{"formula": "LaBi3Ge3Se9S3", "sg": "R3c, #161", "xc": "HSE06 hybrid DFT", "theoretical band gap [eV]": 2.2}
{"formula": "NiPd3O4", "sg": "Cmmm, #65", "xc": "r2SCAN+U", "theoretical band gap [eV]": 0.0}
{"formula": "ZnIn2HfN4", "sg": "Pmn21", "xc": "DD-RSH-CAM with spin-orbit coupling", "theoretical band gap [eV]": 2.7}
{"formula": "MgTi2Ge2O9", "sg": "C2/c, #15", "xc": "DD-RSH-CAM with spin-orbit coupling", "theoretical band gap [eV]": 5.5}